Calculated properties

[r2SCAN-L] ZrNbC (P-3m1), at 5 GPa: density of states N(E) averaged over approximately EF ± 0.4 eV = 0.697 states/eV per atom
[HSE06 hybrid DFT] InCrBF6 (P1), spins 120° spiral: calculated energy gap = 3.75 eV
[v2-sregTM] Nb4W5Mo (P4/mmm): reflectivity at 589 nm = 56.45 %, n(589 nm) = 3.345, extinction coefficient at 589 nm = 3.442, n(193 nm) = 1.030, extinction coefficient at 193 nm = 3.079
[r2SCAN meta-GGA] NbW7 (P4/mmm), at 4 GPa: calculated energy gap = 0.00 eV
[PET-OMat-S (machine-learned potential)] HfTi2MoC2N2 (C2), C2 order: heat of formation = -1.08 eV/atom
[r2SCAN meta-GGA] AuAgNi2In (R3m): density of states N(E) averaged over approximately EF ± 0.2 eV = 0.853 states/eV per atom
[DFT (PBEsol)] Sn4Cd3PbSe2Te6 (Pm): heat of formation = -0.33 eV/atom
[DFT (PBEsol)] Lu2IrCo (P4/mmm), at 2.5 GPa: net magnetization = 0.08 μB per atom